Within HSE06, Ga2Si2O7 (C2/c) is found to have a formation enthalpy of -2.45 eV atom⁻¹.
Li5Cu2Ge2 (P-3m1) was studied in r²SCAN+rVV10, where its bulk modulus K equals 46 GPa.
The neutral V_{O} defect in Y3ScO6 (R-3) (O-rich) was studied in r2SCAN, where its formation energy E_f equals 6.99 eV.
Within r2SCAN, the (100) face of GeVO(PO4) (P-1) is found to have a surface energy of 0.44 J m-2.